First-principles data

At the DFT-PBEsol level, Sr₂Mn₂O₅ (Pbam) (-1.5% biaxial strain in the (010) plane) (remark: not the ground state) shows a net magnetic moment of 0.9 μB per atom. According to DFT (LDA), Cr₃SnP (P-42₁m) (remark: doubtful) has a net magnetic moment of 0.2 μB per atom. At the DFT-r2SCAN level, RuCo₃Ni (R3m) (on the lattice of FeCo3Ni) shows a net magnetic moment of 1.2 μB per atom. According to DFT-PBE, Sr₂TiRuO₆ (I4/m) (-3.6% biaxial strain in the (100) plane, other dimensions held) (remark: doubtful) has a net magnetic moment of 0.2 μB per atom. At the DFT-PBEsol level, Mn₆GaSn (P-6m2) (+1.6% uniaxial strain along [0001], other dimensions held) shows a net magnetic moment of 1.1 μB per atom. According to WC, CCTO (CaCu₃Ti₄O₁₂) has a net magnetic moment of 0.0 μB per atom. According to DFT-r2SCAN, Fe₃PtPdNi (Pmm2) has a net magnetic moment of 1.8 μB per atom. At the DFT-r2SCAN level, KVF₄ (Pmmn) shows a net magnetic moment of 0.0 μB per atom. At the DFT-r2SCAN level, Li₂CrO₃ (C2/c) shows a net magnetic moment of 0.3 μB per atom. According to PBE+U, LiFeSe₂O₈ (C2/m) has a net magnetic moment of 0.4 μB per atom. According to revPBE, Hf₂WTiO₈ (Pm) (-0.8% biaxial strain in the (001) plane) has a net magnetic moment of 0.1 μB per atom. At the DFT-r2SCAN level, Ba2NiZn2F10 (C2/m) shows a net magnetic moment of 0.0 μB per atom. According to vdW-DF-C09, V₂S₃Se (P3m1) has a net magnetic moment of 0.2 μB per atom. At the vdW-DF-C09 level, In2V2O3S3 (C2) (+1.6% biaxial strain in the (001) plane) shows a net magnetic moment of 0.4 μB per atom. At the DFT-PBEsol level, Fe₉Co₅Ni₂ (P4/mmm) (-1.2% uniaxial strain along [100]) shows a net magnetic moment of 2.1 μB per atom. At the DFT-HSE06 level, Bi₂RuAlO₆ (P4/mmm) (at 8 GPa) shows a net magnetic moment of 0.1 μB per atom.